First-principles data

## polar orthorhombic HfO₂ (Pca2₁, No. 29), interstitial Si diffusion, path: the lowest for long-range travel along one line, charge +4
DFT (PBEsol) results
remark: a rival form or path lies close; not checked against measurements
ΔVm (> 0 if the migration barrier rises under compression): -2.0 Å³
rate of change of the diffusion barrier with equibiaxial tensile strain in the (001) plane: 126 meV/%
slope of the hopping barrier versus tensile strain for uniaxial loading along [100]: 60 meV/%

## Mo (Im3̄m, No. 229), vacancy-assisted diffusion of substitutional Mg on Mo sites, path: the lowest for long-range travel
r2SCAN meta-GGA results
remark: a rival form or path lies close; the same calculation in PBEsol missed its lab check
ΔVm (> 0 if the migration barrier rises under compression): 0.1 Å³
strain derivative of the migration barrier for biaxial strain in the (110) plane (tensile positive), minimum over orientations: -52 meV/%
rate of change of the diffusion barrier with equibiaxial tensile strain in the (110) plane, highest value over orientations: 55 meV/%
min. dE_m/dε over orientations (uniaxial stress ∥ [100], tensile ε > 0): -4 meV/%
upper limit over orientations of the slope of hopping barrier versus tensile strain, uniaxial loading along [100]: 5 meV/%

## 4H-SiC, interstitial Ca diffusion, path: the lowest for long-range travel within one plane, charge +2
DFT (PBEsol) results
remark: a rival form or path lies close; not checked against measurements
ΔVm (> 0 if the migration barrier rises under compression): 4.8 Å³
rate of change of the diffusion barrier with equibiaxial tensile strain in the (001) plane: 37 meV/%
min. dE_m/dε over orientations (uniaxial stress ∥ [100], tensile ε > 0): 10 meV/%
upper limit over orientations of the slope of hopping barrier versus tensile strain, uniaxial loading along [100]: 16 meV/%

## ZrSiO4 (I41/amd), C migration by the interstitial mechanism, path: the lowest for long-range travel along one line, charge +4
DFT (PBEsol) results
remark: a rival form or path lies close; not checked against measurements
ΔVm (> 0 if the migration barrier rises under compression): 0.6 Å³
rate of change of the diffusion barrier with equibiaxial tensile strain in the (001) plane: 1 meV/%
min. dE_m/dε over orientations (uniaxial stress ∥ [100], tensile ε > 0): -83 meV/%
upper limit over orientations of the slope of hopping barrier versus tensile strain, uniaxial loading along [100]: 84 meV/%

## fcc Rh, interstitial B diffusion, path: the lowest for long-range travel
RPBE results
remark: the same calculation in PBEsol missed its lab check
ΔVm (> 0 if the migration barrier rises under compression): 3.5 Å³
strain derivative of the migration barrier for biaxial strain in the (111) plane (tensile positive), minimum over orientations: -162 meV/%
rate of change of the diffusion barrier with equibiaxial tensile strain in the (111) plane, highest value over orientations: -49 meV/%
slope of the hopping barrier versus tensile strain for uniaxial loading along [100]: -21 meV/%

## diamond-cubic Ge (Fd3̄m, No. 227), interstitial Ar diffusion, path: the lowest for long-range travel, charge 0
r2SCAN meta-GGA results
remark: this method missed its lab check
ΔVm (> 0 if the migration barrier rises under compression): 2.8 Å³
rate of change of the diffusion barrier with equibiaxial tensile strain in the (001) plane: -16 meV/%
min. dE_m/dε over orientations (uniaxial stress ∥ [110], tensile ε > 0): -76 meV/%
upper limit over orientations of the slope of hopping barrier versus tensile strain, uniaxial loading along [110]: 60 meV/%

## hexagonal close-packed Ru, vacancy-assisted diffusion of substitutional W on Ru sites, path: the lowest for long-range travel
DFT (PBEsol) results
remark: a rival form or path lies close; this method missed its lab check
ΔVm (> 0 if the migration barrier rises under compression): 2.7 Å³
rate of change of the diffusion barrier with equibiaxial tensile strain in the (001) plane: -74 meV/%
min. dE_m/dε over orientations (uniaxial stress ∥ [100], tensile ε > 0): -62 meV/%
upper limit over orientations of the slope of hopping barrier versus tensile strain, uniaxial loading along [100]: 34 meV/%

## diamond cubic Si, interstitial Li diffusion, path: the lowest for long-range travel, charge +1
HSE06 hybrid DFT results
remark: the same calculation in r2SCAN missed its lab check
ΔVm (> 0 if the migration barrier rises under compression): 2.7 Å³
rate of change of the diffusion barrier with equibiaxial tensile strain in the (001) plane: -21 meV/%
min. dE_m/dε over orientations (uniaxial stress ∥ [110], tensile ε > 0): -22 meV/%
upper limit over orientations of the slope of hopping barrier versus tensile strain, uniaxial loading along [110]: 3 meV/%

## β-Ga₂O₃ (C2/m, No. 12), vacancy-assisted diffusion of substitutional Zn on Ga sites, path: the lowest for long-range travel along one line, charge -4
r2SCAN meta-GGA results
remark: the pair may not be bound; a rival form or path lies close; not checked against measurements
ΔVm (> 0 if the migration barrier rises under compression): 1.3 Å³
rate of change of the diffusion barrier with equibiaxial tensile strain in the (001) plane: 42 meV/%
slope of the hopping barrier versus tensile strain for uniaxial loading along [100]: 100 meV/%

## w-AlN, interstitial Sn diffusion, path: the lowest for long-range travel within one plane, charge 0
HSE06 hybrid DFT results
remark: depends on the cell's size; a rival form or path lies close; not checked against measurements
ΔVm (> 0 if the migration barrier rises under compression): 0.7 Å³
rate of change of the diffusion barrier with equibiaxial tensile strain in the (001) plane: 233 meV/%
min. dE_m/dε over orientations (uniaxial stress ∥ [100], tensile ε > 0): 54 meV/%
upper limit over orientations of the slope of hopping barrier versus tensile strain, uniaxial loading along [100]: 97 meV/%

## HfZrO4 (Pc), H migration by the interstitial mechanism, an ordered alloy, path: the lowest for long-range travel within one plane, charge +1
HSE06 hybrid DFT results
remark: a rival form or path lies close; not checked against measurements
ΔVm (> 0 if the migration barrier rises under compression): 0.7 Å³
rate of change of the diffusion barrier with equibiaxial tensile strain in the (001) plane: -47 meV/%
slope of the hopping barrier versus tensile strain for uniaxial loading along [100]: -22 meV/%

## zincblende InP (F4̄3m, No. 216), interstitial Na diffusion, path: the lowest for long-range travel, charge +1
DFT (PBEsol) results
remark: the same calculation in r2SCAN missed its lab check
ΔVm (> 0 if the migration barrier rises under compression): 2.8 Å³
rate of change of the diffusion barrier with equibiaxial tensile strain in the (001) plane: -10 meV/%
min. dE_m/dε over orientations (uniaxial stress ∥ [110], tensile ε > 0): -27 meV/%
upper limit over orientations of the slope of hopping barrier versus tensile strain, uniaxial loading along [110]: 16 meV/%

## MgO (Fm3̄m, No. 225), interstitial In diffusion, path: the lowest for long-range travel, charge +1
DFT (PBEsol) results
remark: a rival form or path lies close; not checked against measurements
ΔVm (> 0 if the migration barrier rises under compression): 3.1 Å³
strain derivative of the migration barrier for biaxial strain in the (001) plane (tensile positive), minimum over orientations: -278 meV/%
rate of change of the diffusion barrier with equibiaxial tensile strain in the (001) plane, highest value over orientations: 76 meV/%
min. dE_m/dε over orientations (uniaxial stress ∥ [110], tensile ε > 0): -170 meV/%
upper limit over orientations of the slope of hopping barrier versus tensile strain, uniaxial loading along [110]: 36 meV/%

## baddeleyite (ZrO₂), interstitial Zn diffusion, path: the lowest for long-range travel within one plane, charge +2
HSE06 hybrid DFT results
remark: a rival form or path lies close; not checked against measurements
ΔVm (> 0 if the migration barrier rises under compression): 7.3 Å³
rate of change of the diffusion barrier with equibiaxial tensile strain in the (001) plane: -112 meV/%
slope of the hopping barrier versus tensile strain for uniaxial loading along [100]: 4 meV/%

## C54 TiSi₂, vacancy-assisted diffusion of substitutional vanadium on Ti sites, path: the lowest for long-range travel along one line
DFT (PBEsol) results
remark: a rival form or path lies close; not checked against measurements
ΔVm (> 0 if the migration barrier rises under compression): 9.9 Å³
rate of change of the diffusion barrier with equibiaxial tensile strain in the (001) plane: -150 meV/%
slope of the hopping barrier versus tensile strain for uniaxial loading along [100]: -63 meV/%

## diamond (C), vacancy-assisted diffusion of substitutional As on C sites, path: the lowest for long-range travel, charge -1
HSE06 hybrid DFT results
remark: depends on the cell's size; a rival form or path lies close; the same calculation in r2SCAN missed its lab check
ΔVm (> 0 if the migration barrier rises under compression): 5.4 Å³
strain derivative of the migration barrier for biaxial strain in the (001) plane (tensile positive), minimum over orientations: -470 meV/%
rate of change of the diffusion barrier with equibiaxial tensile strain in the (001) plane, highest value over orientations: 111 meV/%
min. dE_m/dε over orientations (uniaxial stress ∥ [110], tensile ε > 0): -233 meV/%
upper limit over orientations of the slope of hopping barrier versus tensile strain, uniaxial loading along [110]: 301 meV/%